Li5TaO5 in C2/m / PBE / min. O–1NN distance: 1.949 Å / longest O–X distance (X = first-shell neighbor): 2.137 Å
InSc$_{3}$O$_{6}$ in Pm, No. 6 / r2SCAN / min. O–1NN distance: 1.976 Å / longest O–X distance (X = first-shell neighbor): 2.307 Å
LiO8 in C2/m / PBE+D3(BJ) (remark: doubtful) / min. O–1NN distance: 1.244 Å
RuO$_{4}$ in C2/c, No. 15 / r2SCAN+D3(BJ) / min. O–1NN distance: 1.688 Å / longest O–X distance (X = first-shell neighbor): 1.689 Å